Simulation summary

MS-B86bl gives orthorhombic Ca2YAu3 (Cmmm) a density of states within about 0.4 eV of the Fermi level of 0.580 states/eV per atom.
r²SCAN predicts that S replacing P (next to 3 Ta and 3 W) in hexagonal TaW2MoP4 (P-6m2) (1/16 substitution) has a density of states within about 0.4 eV of the Fermi level of 0.394 states/eV per atom.